compound, space group, system, method, remark, result
Ga6Se5S, -, sheet, DFT-PBE, doubtful, valence band maximum below the vacuum level 5.85 eV
Lu2Si3N4O3, P-421m, -, DFT (r2SCAN), -, conduction-band effective mass 0.50 mₑ